DFT results

* triclinic MoTe6O6F30 in P-1, triclinic: r²SCAN+rVV10 E_latt 216.7 kJ mol⁻¹, lattice energy E_latt excluding the dispersion term 49.1 kJ mol⁻¹
* monoclinic C2H2N6 in P21/c, monoclinic: r²SCAN+rVV10 E_latt 99.2 kJ mol⁻¹